First-principles data

Fe7Pd9 in I4/mmm, +1% biaxial strain in the (110) plane / HSE06 (remark: not the ground state) / density of electronic states g(E) within roughly 0.4 eV on either side of the Fermi level 0.198 states/eV per atom / spin polarisation near the Fermi level 8.71 % / largest atomic spin magnetic moment 3.558 Bohr magnetons
Hf3Zr2VN6 in P3m1, +2% biaxial strain in the (0001) plane / r²SCAN / density of electronic states g(E) within roughly 0.4 eV on either side of the Fermi level 0.428 states/eV per atom / strain-induced change in total energy 16.48 meV per atom / average in-plane stress (tensile positive) 11.11 GPa
TaCoNiGa in P-42m / HSE06 / density of electronic states g(E) within roughly 0.4 eV on either side of the Fermi level 0.223 states/eV per atom / spin polarisation near the Fermi level -0.75 % / largest atomic spin magnetic moment 1.661 Bohr magnetons
C12H12Br4CuN2 in P-1 / N12 / density of electronic states g(E) within roughly 0.4 eV on either side of the Fermi level 0.085 states/eV per atom
TiNb2Ru4Al in R-3m, R-3m order with 100% unlike pairs / r2SCAN+SOC / density of electronic states g(E) within roughly 0.4 eV on either side of the Fermi level 0.525 states/eV per atom
HfMoZr4N6 in Pm, uniaxially strained by +2.4% along [001] / PBEsol / density of electronic states g(E) within roughly 0.4 eV on either side of the Fermi level 0.337 states/eV per atom / strain-induced change in total energy 6.352 meV per atom / uniaxial stress (tension positive) 7.462 GPa
Au3Ag4Cu2In3 in P3m1 / PBEsol / density of electronic states g(E) within roughly 0.4 eV on either side of the Fermi level 0.266 states/eV per atom
Fe2IrZn in Cmmm, magnetic ordering: UUD / LDA (VWN) / density of electronic states g(E) within roughly 0.4 eV on either side of the Fermi level 1.131 states/eV per atom / spin polarisation near the Fermi level -5.85 % / largest atomic spin magnetic moment 2.180 Bohr magnetons / energy referenced to the calculation started from parallel spins 53.47 meV per Fe atom
PtSn2Nb2S10 in P-3m1, at 4 GPa / r2SCAN+D3(BJ) / density of electronic states g(E) within roughly 0.4 eV on either side of the Fermi level 0.252 states/eV per atom
Lu8Fe2InGa5 in I4/mmm / PBEsol / density of electronic states g(E) within roughly 0.4 eV on either side of the Fermi level 0.560 states/eV per atom / arithmetic mean of the Voigt and Reuss shear moduli 46.49 GPa / VRH Young's modulus 117.7 GPa / C11 154.7 GPa / C12 34.77 GPa / C13 66.40 GPa
CrPt3Se8 in C2/m / PBEsol+SOC / density of electronic states g(E) within roughly 0.4 eV on either side of the Fermi level 0.275 states/eV per atom / largest atomic spin magnetic moment 2.850 Bohr magnetons / magnitude of the largest atomic orbital magnetic moment 0.018 Bohr magnetons
TaPt3Se8 in C2/m, uniaxially strained by -1.6% along [001] / HSE03 / density of electronic states g(E) within roughly 0.4 eV on either side of the Fermi level 0.217 states/eV per atom